Calculations on Y2GeI2 (No. 166) with HSE06+D3 yield a formation energy of -1.45 eV/atom.